Relaxed structures from a DFT study of Mg on Si's site next to a vacancy of C in SiC (P63mc)

They can include metastable forms and reference structures, such as a clean host or a free molecule. Learned potentials proposed many of the starting structures, and made any amorphous part.

A periodic cell (C199MgSi199, charge +1, net moment 1 μB), relaxed in HSE06:
399
Lattice="15.3638 0 0 -7.6819 13.3055 0 0 0 20.1123" pbc="T T T"
C 0.001 0 1.886
C 3.074 0.001 1.884
C 6.146 0.002 1.883
C 9.218 -0.001 1.881
C 12.292 0.002 1.889
C -1.535 2.664 1.886
C 1.539 2.663 1.885
C 4.609 2.663 1.884
C 7.679 2.665 1.88
C 10.754 2.664 1.886
C -3.073 5.328 1.881
C 0.001 5.325 1.885
C 3.073 5.325 1.884
C 6.145 5.325 1.884
C 9.216 5.326 1.88
C -4.613 7.989 1.875
C -1.533 7.989 1.876
C 1.537 7.986 1.885
C 4.609 7.985 1.885
C 7.681 7.986 1.884
C -6.146 10.647 1.883
C -3.073 10.647 1.882
C 0.001 10.647 1.883
C 3.073 10.647 1.886
C 6.145 10.646 1.885
Si 0.008 1.772 2.489
Si 3.078 1.773 2.508
Si 6.145 1.775 2.509
Si 9.21 1.773 2.497
Si 12.289 1.776 2.491
Si -1.537 4.445 2.492
Si 1.54 4.44 2.508
Si 4.61 4.437 2.511
Si 7.681 4.439 2.51
Si 10.751 4.445 2.505
Si -3.074 7.112 2.497
Si -0.001 7.103 2.509
Si 3.073 7.099 2.511
Si 6.146 7.099 2.512
Si 9.218 7.101 2.51
Si -4.609 9.76 2.509
Si -1.536 9.761 2.509
Si 1.536 9.76 2.511
Si 4.609 9.758 2.512
Si 7.683 9.758 2.511
Si -6.141 12.417 2.509
Si -3.071 12.419 2.51
Si -0.001 12.419 2.51
Si 3.07 12.419 2.51
Si 6.146 12.417 2.509
C 0.012 1.77 4.409
C 3.074 1.774 4.403
C 6.143 1.775 4.403
C 9.203 1.769 4.386
C 12.291 1.778 4.42
C -1.538 4.445 4.412
C 1.538 4.437 4.403
C 4.609 4.437 4.405
C 7.68 4.437 4.403
C 10.753 4.446 4.394
C -3.073 7.119 4.372
C -0.002 7.098 4.404
C 3.072 7.098 4.405
C 6.145 7.099 4.405
C 9.218 7.1 4.403
C -4.61 9.764 4.402
C -1.534 9.763 4.401
C 1.537 9.76 4.406
C 4.609 9.76 4.406
C 7.682 9.76 4.405
C -6.144 12.421 4.403
C -3.072 12.42 4.403
C 0 12.42 4.403
C 3.074 12.424 4.407
C 6.146 12.421 4.406
Si -1.519 2.663 4.875
Si 3.077 -0.001 5.025
Si 6.146 0.001 5.025
Si 9.214 0 5.023
Si 1.554 2.668 5.015
Si 4.611 2.664 5.024
Si 7.674 2.666 5.024
Si 10.732 2.678 4.989
Si 0.008 5.33 5.018
Si 3.077 5.327 5.024
Si 6.145 5.325 5.027
Si 9.214 5.328 5.027
Si -3.088 5.36 5.022
Si -4.609 7.99 5.024
Si -1.541 7.99 5.022
Si 1.536 7.986 5.024
Si 4.61 7.984 5.026
Si 7.682 7.985 5.026
Si -6.144 10.644 5.024
Si -3.072 10.646 5.025
Si -0.001 10.646 5.025
Si 3.073 10.645 5.025
Si 6.146 10.641 5.025
Si 4.61 13.298 5.022
Si 7.687 13.292 5.017
C 10.569 2.558 6.831
C -3.076 5.446 6.84
C 0.013 0.007 6.904
C 6.145 0 6.912
C 12.299 0.024 6.91
C 1.539 2.647 6.903
C 4.603 2.659 6.911
C 7.659 2.66 6.911
C -0.019 5.307 6.904
C 3.069 5.321 6.912
C 6.142 5.325 6.913
C 9.214 5.327 6.911
C -4.62 7.999 6.91
C -1.528 8 6.908
C 1.533 7.981 6.911
C 4.608 7.985 6.913
C 7.679 7.987 6.912
C -3.072 10.647 6.911
C 0 10.647 6.911
C 6.147 10.649 6.913
C -6.146 10.652 6.911
C 3.074 10.65 6.913
C -4.605 13.304 6.911
C 1.524 13.294 6.91
Si 4.612 0.885 7.545
Si 7.675 0.889 7.547
Mg 12.452 3.471 7.497
Si 3.085 3.554 7.549
Si 6.135 3.554 7.547
Si -1.565 6.221 7.534
Si 1.542 6.21 7.55
Si 4.61 6.212 7.545
Si 7.681 6.214 7.544
Si 10.765 6.209 7.533
Si -3.076 8.871 7.54
Si -0.001 8.875 7.545
Si 3.075 8.868 7.546
Si 6.146 8.868 7.545
Si 9.216 8.873 7.543
Si -4.605 11.529 7.544
Si -1.537 11.531 7.544
Si 13.856 0.803 7.578
Si 1.555 0.877 7.551
Si 10.74 0.865 7.567
Si 0.095 3.575 7.574
Si 9.19 3.566 7.557
Si 1.532 11.523 7.55
Si 4.615 11.521 7.553
Si 7.685 11.518 7.55
C 1.542 0.882 9.435
C 4.611 0.886 9.434
C 7.682 0.886 9.436
C 10.751 0.882 9.442
C 13.836 0.889 9.437
C -0.008 3.533 9.432
C 3.07 3.545 9.435
C 6.144 3.548 9.436
C 9.22 3.545 9.44
C -1.544 6.204 9.427
C 1.533 6.205 9.433
C 4.607 6.208 9.435
C 7.681 6.209 9.434
C 10.758 6.202 9.429
C -3.074 8.868 9.432
C -0.002 8.868 9.434
C 3.072 8.869 9.435
C 6.145 8.87 9.435
C 9.218 8.868 9.434
C -4.608 11.529 9.434
C -1.536 11.53 9.434
C 1.535 11.528 9.437
C 4.611 11.531 9.436
C 7.684 11.531 9.435
C 12.299 3.518 9.569
Si 1.544 2.649 10.065
Si 4.612 2.658 10.06
Si 7.683 2.661 10.061
Si 10.768 2.665 10.076
Si 13.807 2.663 10.098
Si -0.013 5.331 10.054
Si 3.072 5.322 10.061
Si 6.146 5.322 10.059
Si 9.223 5.322 10.056
Si 12.287 5.295 10.06
Si -1.541 7.978 10.055
Si 1.533 7.983 10.058
Si 4.609 7.982 10.059
Si 7.683 7.981 10.058
Si 10.757 7.974 10.054
Si -6.141 10.638 10.059
Si -3.071 10.639 10.057
Si -0.003 10.641 10.059
Si 3.07 10.642 10.06
Si 6.147 10.641 10.062
Si -7.667 13.298 10.068
Si -4.601 13.299 10.061
Si -1.535 13.303 10.059
Si 1.531 13.302 10.064
Si 4.6 13.302 10.064
C 12.294 0.001 11.943
C 1.537 2.658 11.944
C 4.609 2.66 11.943
C 7.679 2.659 11.945
C -0.003 5.316 11.937
C 3.072 5.32 11.942
C 6.145 5.321 11.942
C 9.218 5.32 11.942
C -4.609 7.981 11.941
C -1.538 7.98 11.94
C 1.536 7.98 11.941
C 4.609 7.982 11.942
C 7.682 7.982 11.942
C -6.145 10.642 11.942
C -3.073 10.642 11.941
C -0.001 10.642 11.943
C 3.073 10.643 11.943
C 6.146 10.644 11.943
C -7.679 13.303 11.946
C -4.608 13.303 11.943
C -1.537 13.304 11.943
C 1.534 13.303 11.946
C -1.519 2.648 11.973
C 10.74 2.651 11.964
C -3.074 5.327 11.955
Si 0.007 1.768 12.589
Si 3.076 1.771 12.574
Si 6.145 1.772 12.573
Si 9.213 1.771 12.583
Si 12.288 1.776 12.581
Si -1.541 4.433 12.577
Si 1.535 4.434 12.572
Si 4.61 4.434 12.572
Si 7.683 4.434 12.572
Si 10.755 4.432 12.575
Si -3.074 7.094 12.576
Si -0.003 7.094 12.569
Si 3.073 7.095 12.572
Si 6.146 7.095 12.572
Si 9.219 7.094 12.571
Si -4.608 9.753 12.571
Si -1.537 9.754 12.571
Si 1.535 9.755 12.572
Si 4.609 9.755 12.573
Si 7.683 9.754 12.572
Si -6.142 12.413 12.574
Si -3.071 12.415 12.572
Si -0.001 12.415 12.574
Si 3.071 12.417 12.573
Si 6.147 12.416 12.575
C 0.006 1.77 14.475
C 3.073 1.773 14.463
C 6.144 1.773 14.464
C 9.213 1.771 14.472
C 12.291 1.772 14.47
C -1.536 4.434 14.468
C 1.536 4.433 14.462
C 4.609 4.434 14.462
C 7.681 4.434 14.463
C 10.754 4.434 14.467
C -3.073 7.098 14.467
C 0 7.094 14.461
C 3.073 7.095 14.462
C 6.145 7.096 14.462
C 9.218 7.095 14.462
C -4.609 9.756 14.462
C -1.536 9.756 14.462
C 1.537 9.756 14.462
C 4.609 9.757 14.463
C 7.682 9.757 14.463
C -6.145 12.417 14.464
C -3.073 12.417 14.463
C -0.001 12.417 14.464
C 3.073 12.418 14.464
C 6.146 12.418 14.464
Si 6.145 -0.001 15.084
Si 12.291 -0.001 15.086
Si -1.535 2.66 15.086
Si 1.539 2.66 15.088
Si 4.61 2.661 15.084
Si 7.68 2.661 15.086
Si 10.752 2.66 15.086
Si -3.074 5.323 15.084
Si 0 5.321 15.084
Si 3.073 5.321 15.083
Si 6.146 5.322 15.083
Si 9.218 5.322 15.084
Si -4.609 7.983 15.084
Si -1.537 7.983 15.083
Si 1.536 7.982 15.082
Si 4.609 7.982 15.083
Si 7.682 7.982 15.083
Si -6.145 10.642 15.083
Si -3.073 10.643 15.083
Si -0.001 10.643 15.083
Si 3.073 10.643 15.084
Si 6.146 10.643 15.084
Si -7.68 13.302 15.089
Si -4.608 13.304 15.084
Si 1.535 13.304 15.087
C 3.073 0 16.97
C 6.145 0 16.97
C 9.218 -0.001 16.972
C 12.291 -0.001 16.972
C -1.536 2.661 16.973
C 1.538 2.662 16.973
C 4.609 2.661 16.97
C 7.681 2.662 16.972
C 10.754 2.661 16.972
C -3.073 5.323 16.971
C 0.001 5.322 16.97
C 3.073 5.322 16.97
C 6.145 5.323 16.969
C 9.217 5.323 16.97
C -4.61 7.984 16.97
C -1.535 7.984 16.969
C 1.537 7.983 16.968
C 4.609 7.984 16.969
C 7.681 7.984 16.969
C -6.146 10.645 16.969
C -3.073 10.644 16.969
C 0 10.644 16.969
C 3.073 10.644 16.97
C 6.145 10.644 16.971
C -7.681 13.304 16.973
Si 1.537 0.887 17.597
Si 4.61 0.887 17.597
Si 7.681 0.887 17.597
Si 10.754 0.887 17.597
Si 13.828 0.886 17.597
Si 0.001 3.549 17.596
Si 3.074 3.549 17.598
Si 6.145 3.549 17.597
Si 9.218 3.549 17.597
Si 12.291 3.549 17.596
Si -1.536 6.21 17.595
Si 1.537 6.21 17.596
Si 4.609 6.21 17.597
Si 7.681 6.21 17.596
Si 10.754 6.21 17.596
Si -3.073 8.871 17.595
Si 0.001 8.871 17.595
Si 3.073 8.87 17.597
Si 6.145 8.87 17.597
Si 9.217 8.871 17.596
Si -4.609 11.531 17.596
Si -1.536 11.531 17.596
Si 1.536 11.53 17.597
Si 4.609 11.531 17.598
Si 7.682 11.53 17.598
C 1.537 0.888 19.491
C 4.609 0.888 19.49
C 7.682 0.888 19.489
C 10.755 0.888 19.491
C 13.828 0.888 19.492
C 0.001 3.55 19.491
C 3.073 3.55 19.491
C 9.218 3.55 19.49
C 12.291 3.55 19.49
C 6.144 3.55 19.489
C -1.535 6.211 19.488
C 1.537 6.211 19.49
C 4.609 6.211 19.49
C 7.681 6.211 19.489
C 10.754 6.211 19.488
C -3.073 8.872 19.487
C 0.002 8.872 19.487
C 3.073 8.872 19.49
C 6.145 8.872 19.49
C 9.216 8.872 19.487
C -4.609 11.532 19.489
C -1.536 11.532 19.489
C 1.537 11.532 19.489
C 4.609 11.533 19.492
C 7.682 11.532 19.491
Si 0.001 -0.001 20.105
Si 3.074 0 20.107
Si 6.146 0 20.108
Si 9.217 -0.001 20.105
Si 12.29 0.001 20.106
Si -1.536 2.663 20.1
Si 1.539 2.662 20.105
Si 4.61 2.662 20.108
Si 7.68 2.663 20.105
Si 10.754 2.663 20.104
Si -3.073 5.326 20.103
Si 0.001 5.326 20.105
Si 3.074 5.325 20.108
Si 6.145 5.324 20.109
Si 9.217 5.325 20.106
Si -4.611 7.987 20.104
Si -1.534 7.987 20.104
Si 1.537 7.986 20.108
Si 4.609 7.985 20.109
Si 7.681 7.985 20.108
Si -6.145 10.645 20.108
Si -3.072 10.645 20.107
Si 0 10.645 20.108
Si 3.072 10.645 20.109
Si 6.145 10.644 20.109

A periodic cell (C199MgSi199), relaxed in HSE06:
399
Lattice="15.3638 0 0 -7.6819 13.3055 0 0 0 20.1123" pbc="T T T"
Si 6.146 0 -0.002
Si 9.218 0 -0.002
Si 4.609 2.662 -0.002
Si 7.682 2.662 -0.002
Si 10.754 2.662 -0.002
Si -3.072 5.323 -0.001
Si 0 5.323 -0.002
Si 3.072 5.323 -0.001
Si 6.146 5.323 -0.001
Si 9.218 5.323 -0.001
Si -3.073 10.644 -0.002
Si 0 10.644 -0.001
Si 3.073 10.644 -0.002
C 0 0 1.884
C 3.073 -0.001 1.884
C 6.146 0.001 1.887
C 9.218 0.001 1.887
C 12.291 -0.001 1.884
C -1.536 2.662 1.883
C 1.535 2.662 1.883
C 4.609 2.661 1.886
C 7.682 2.661 1.886
C 10.755 2.661 1.886
C -3.072 5.323 1.885
C 0 5.323 1.885
C 3.072 5.323 1.885
C 6.146 5.322 1.886
C 9.218 5.323 1.886
C -4.609 7.984 1.884
C -1.537 7.984 1.885
C 1.536 7.984 1.885
C 4.609 7.984 1.884
C 7.682 7.985 1.882
C -6.146 10.645 1.884
C -3.073 10.645 1.886
C 0 10.644 1.887
C 3.073 10.645 1.886
C 6.146 10.645 1.884
Si 0 1.774 2.512
Si 3.071 1.774 2.51
Si 6.146 1.776 2.513
Si 9.218 1.776 2.512
Si 12.293 1.774 2.51
Si -1.536 4.436 2.513
Si 1.536 4.436 2.513
Si 4.608 4.437 2.513
Si 7.682 4.434 2.515
Si 10.755 4.437 2.513
Si -3.073 7.096 2.513
Si 0 7.096 2.513
Si 3.073 7.096 2.513
Si 6.146 7.098 2.511
Si 9.218 7.098 2.511
Si -4.61 9.757 2.512
Si -1.537 9.756 2.512
Si 1.537 9.756 2.512
Si 4.61 9.757 2.512
Si 7.682 9.757 2.512
Si -6.146 12.418 2.512
Si -3.073 12.419 2.511
Si 0 12.418 2.51
Si 3.073 12.419 2.511
Si 6.146 12.418 2.512
C 0 1.774 4.403
C 3.069 1.773 4.398
C 6.146 1.775 4.409
C 9.217 1.775 4.409
C 12.295 1.773 4.398
C -1.536 4.436 4.405
C 1.536 4.436 4.405
C 4.608 4.436 4.402
C 7.682 4.433 4.411
C 10.755 4.436 4.402
C -3.073 7.096 4.405
C 0 7.096 4.406
C 3.073 7.096 4.406
C 6.146 7.1 4.4
C 9.218 7.1 4.4
C -4.61 9.759 4.405
C -1.537 9.757 4.405
C 1.537 9.757 4.405
C 4.609 9.759 4.405
C 7.682 9.759 4.404
C -6.146 12.418 4.404
C -3.073 12.419 4.409
C 0 12.417 4.407
C 3.073 12.419 4.409
C 6.146 12.418 4.404
Si 0 0.001 5.025
Si 3.069 0.003 5.024
Si 6.146 0.002 5.012
Si 9.218 0.002 5.012
Si 12.295 0.003 5.024
Si -1.535 2.662 5.025
Si 1.535 2.662 5.025
Si 4.601 2.662 5.02
Si 7.682 2.661 5.034
Si 10.763 2.662 5.02
Si -3.073 5.322 5.029
Si 0 5.321 5.028
Si 3.073 5.322 5.029
Si 6.144 5.327 5.025
Si 9.22 5.327 5.025
Si -4.61 7.983 5.026
Si -1.537 7.981 5.026
Si 1.537 7.981 5.026
Si 4.61 7.983 5.026
Si 7.682 7.984 5.026
Si -6.147 10.645 5.026
Si -3.074 10.642 5.024
Si 0 10.639 5.022
Si 3.074 10.642 5.024
Si 6.146 10.645 5.026
C 0 0 6.912
C 3.072 0 6.911
C 12.292 0 6.911
C -1.534 2.661 6.909
C 1.534 2.661 6.909
C 4.597 2.657 6.893
C 10.766 2.657 6.893
C -3.074 5.322 6.914
C 0 5.323 6.913
C 3.073 5.322 6.914
C 6.145 5.332 6.896
C 9.219 5.332 6.896
C -4.609 7.986 6.911
C -1.537 7.983 6.913
C 1.537 7.983 6.913
C 4.609 7.986 6.911
C 7.682 7.985 6.911
C -6.145 10.646 6.913
C -3.074 10.645 6.912
C 0 10.641 6.911
C 3.073 10.645 6.912
C 6.145 10.646 6.913
C -1.54 13.3 6.924
C 1.539 13.3 6.924
C 7.682 2.667 6.954
Si 1.534 0.89 7.539
Si 4.599 0.9 7.531
Si 7.682 0.878 7.455
Si 10.765 0.9 7.531
Si 13.83 0.89 7.539
Si 0 3.548 7.543
Si 3.068 3.548 7.547
Si 12.296 3.548 7.547
Si -1.538 6.207 7.543
Si 1.538 6.207 7.543
Si 4.611 6.211 7.547
Si 7.682 6.205 7.541
Si 10.752 6.211 7.547
Si -3.074 8.868 7.54
Si 0 8.863 7.541
Si 3.074 8.868 7.54
Si 6.146 8.869 7.542
Si 9.217 8.869 7.542
Si -4.612 11.532 7.54
Si -1.538 11.518 7.533
Si 1.538 11.518 7.533
Si 4.612 11.532 7.54
Si 7.682 11.532 7.541
Si 6.107 3.57 7.558
Si 9.256 3.57 7.558
C 1.536 0.889 9.432
C 4.618 0.901 9.423
C 10.745 0.901 9.423
C 13.827 0.889 9.432
C 0 3.549 9.434
C 3.035 3.545 9.437
C 12.328 3.545 9.437
C 5.991 3.62 9.367
C 9.373 3.62 9.367
C -1.534 6.213 9.434
C 1.534 6.213 9.434
C 4.597 6.236 9.436
C 7.682 6.206 9.43
C 10.767 6.236 9.436
C -3.065 8.881 9.432
C 0 8.872 9.433
C 3.065 8.881 9.432
C 6.145 8.874 9.433
C 9.218 8.874 9.433
C -4.608 11.534 9.433
C -1.525 11.532 9.425
C 1.524 11.532 9.425
C 4.608 11.534 9.433
C 7.682 11.533 9.433
Mg 7.682 2.596 10
Si 6.133 5.309 10.043
Si 9.23 5.309 10.043
Si -1.525 2.666 10.059
Si 1.525 2.666 10.059
Si 4.596 2.699 10.05
Si 10.767 2.699 10.05
Si -3.073 5.324 10.053
Si 0 5.323 10.055
Si 3.073 5.324 10.053
Si -4.606 7.991 10.057
Si -1.537 7.982 10.056
Si 1.537 7.982 10.056
Si 4.606 7.991 10.057
Si 7.682 7.973 10.052
Si -3.083 10.642 10.06
Si 0 10.631 10.065
Si 3.083 10.642 10.06
Si 6.149 10.642 10.056
Si 9.215 10.642 10.056
Si -4.616 13.303 10.06
Si -1.606 13.26 10.075
Si 1.606 13.26 10.075
Si 4.616 13.303 10.06
Si 7.682 13.303 10.058
C 0 0.001 11.942
C 3.074 0.003 11.941
C 6.16 0.011 11.933
C 9.204 0.011 11.933
C 12.289 0.003 11.941
C -1.533 2.66 11.945
C 1.533 2.66 11.945
C 4.607 2.661 11.943
C 10.757 2.661 11.943
C -3.072 5.323 11.941
C 0 5.323 11.941
C 3.072 5.323 11.941
C 6.146 5.319 11.939
C 9.218 5.319 11.939
C -4.609 7.987 11.943
C -1.537 7.984 11.941
C 1.536 7.984 11.941
C 4.609 7.987 11.943
C 7.682 7.983 11.94
C -6.145 10.646 11.941
C -3.071 10.647 11.941
C 0 10.645 11.943
C 3.071 10.647 11.941
C 6.145 10.646 11.941
C 7.682 2.643 12.091
Si 0 1.776 12.575
Si 3.076 1.783 12.572
Si 6.158 1.799 12.591
Si 9.205 1.799 12.591
Si 12.288 1.783 12.572
Si -1.538 4.436 12.57
Si 1.538 4.436 12.57
Si 4.614 4.435 12.569
Si 7.682 4.412 12.572
Si 10.749 4.435 12.569
Si -3.075 7.094 12.57
Si 0 7.095 12.57
Si 3.075 7.094 12.569
Si 6.147 7.087 12.566
Si 9.217 7.087 12.566
Si -4.612 9.755 12.572
Si -1.538 9.754 12.573
Si 1.537 9.754 12.573
Si 4.612 9.755 12.572
Si 7.682 9.753 12.569
Si -6.147 12.418 12.572
Si -3.079 12.418 12.57
Si 0 12.416 12.576
Si 3.079 12.418 12.57
Si 6.147 12.418 12.572
C 0 1.774 14.465
C 3.069 1.775 14.464
C 6.127 1.764 14.486
C 9.237 1.764 14.486
C 12.295 1.775 14.464
C -1.536 4.436 14.463
C 1.536 4.436 14.463
C 4.61 4.434 14.465
C 7.682 4.449 14.477
C 10.754 4.434 14.465
C -3.073 7.097 14.462
C 0 7.097 14.462
C 3.072 7.097 14.462
C 6.144 7.098 14.461
C 9.219 7.098 14.461
C -4.609 9.759 14.463
C -1.536 9.758 14.462
C 1.536 9.758 14.462
C 4.608 9.759 14.463
C 7.682 9.758 14.461
C -6.145 12.419 14.462
C -3.071 12.419 14.459
C 0 12.422 14.463
C 3.071 12.419 14.459
C 6.145 12.419 14.462
Si 0 0.001 15.084
Si 3.072 0.003 15.082
Si 6.142 0.003 15.093
Si 9.222 0.003 15.093
Si 12.292 0.003 15.082
Si -1.536 2.662 15.084
Si 1.536 2.662 15.084
Si 4.605 2.66 15.092
Si 7.682 2.662 15.07
Si 10.759 2.66 15.092
Si 0 5.322 15.083
Si 3.075 5.321 15.083
Si 6.148 5.324 15.086
Si 9.216 5.324 15.086
Si 12.289 5.321 15.083
Si -1.537 7.982 15.083
Si 1.537 7.982 15.083
Si 4.61 7.982 15.082
Si 7.682 7.981 15.081
Si 10.753 7.982 15.082
Si -6.146 10.644 15.083
Si -3.073 10.644 15.083
Si 0 10.646 15.085
Si 3.073 10.644 15.083
Si 6.146 10.644 15.083
C 0 0 16.97
C 3.074 0 16.969
C 12.29 0 16.969
C -1.536 2.662 16.971
C 1.536 2.662 16.971
C 4.606 2.663 16.977
C 7.682 2.661 16.968
C 10.758 2.663 16.977
C -3.072 5.323 16.971
C 0 5.323 16.97
C 3.072 5.323 16.971
C 6.143 5.324 16.974
C 9.22 5.324 16.974
C -4.609 7.984 16.969
C -1.536 7.984 16.969
C 1.536 7.984 16.969
C 4.609 7.984 16.969
C 7.682 7.983 16.969
C -6.146 10.645 16.969
C -3.072 10.645 16.969
C 0 10.644 16.97
C 3.072 10.645 16.969
C 6.145 10.645 16.969
C -1.536 13.302 16.977
C 1.536 13.302 16.977
Si 1.537 0.888 17.597
Si 4.609 0.888 17.6
Si 7.682 0.89 17.599
Si 10.754 0.888 17.6
Si 13.827 0.888 17.597
Si 0 3.549 17.598
Si 6.147 3.549 17.597
Si 9.217 3.549 17.597
Si 3.072 3.55 17.601
Si 12.292 3.55 17.601
Si -1.537 6.209 17.598
Si 1.536 6.209 17.598
Si 4.609 6.209 17.599
Si 7.682 6.209 17.598
Si 10.755 6.209 17.599
Si -3.073 8.87 17.597
Si 0 8.87 17.598
Si 3.073 8.87 17.597
Si 6.146 8.87 17.596
Si 9.218 8.87 17.596
Si -4.609 11.532 17.597
Si -1.536 11.531 17.601
Si 1.536 11.531 17.601
Si 4.609 11.532 17.597
Si 7.682 11.531 17.597
C 1.537 0.887 19.49
C 4.609 0.887 19.492
C 7.682 0.887 19.492
C 10.755 0.887 19.492
C 13.827 0.887 19.49
C 0 3.549 19.49
C 3.072 3.549 19.493
C 6.146 3.549 19.491
C 9.218 3.549 19.491
C 12.292 3.549 19.493
C -1.536 6.21 19.49
C 1.536 6.21 19.49
C 4.608 6.21 19.492
C 7.682 6.21 19.491
C 10.755 6.21 19.492
C -3.073 8.871 19.49
C 0 8.871 19.49
C 3.072 8.871 19.49
C 6.145 8.871 19.489
C 9.219 8.871 19.489
C -4.609 11.531 19.489
C -1.536 11.531 19.493
C 1.536 11.531 19.493
C 4.609 11.531 19.489
C 7.682 11.532 19.489
Si 0 0 20.109
Si 3.073 0 20.11
Si 12.291 0 20.11
Si -1.536 2.662 20.11
Si 1.536 2.662 20.11
Si -4.609 7.984 20.11
Si -1.537 7.983 20.11
Si 1.536 7.983 20.11
Si 4.609 7.984 20.11
Si 7.682 7.984 20.109
Si -6.146 10.644 20.109
Si 6.146 10.644 20.109
